Calculations on Bi₄La₅As [Immm] with SevenNet-0 (machine-learned potential) yield a V/N of 35.4 A^3/atom.
Calculations on MgLa2FeO6 [R-3] with PBEsol yield a V/N of 11.3 A^3/atom.